Simulation summary

Li2Mn2(SO4)3 (space group I-4), element: Li / the removal of an element (r2SCAN+U, with a rival that only a learned potential relaxed), in part estimated by learned potentials / energy of the fully Li-extracted structure relative to competing phases: 54 meV atom⁻¹ / energy relative to competing phases after complete removal of lithium: 54 meV atom⁻¹